First-principles data

| crystal | system | method | remark | mean Bader charge (added Br bonded to 2 Mg) [e] | mean Br-Mg bond length (added Br bonded to 2 Mg) [Å] |
|---|---|---|---|---|---|
| hydroxylated (111) face of MgO with bromine in place of 13.1 of the original 13.1 bridge-bonded OH groups per square nanometer | 0.92 nm² surface cell | r²SCAN+rVV10 | a rebuilt layer, which a real surface needn't reach | -0.84 | 2.508 |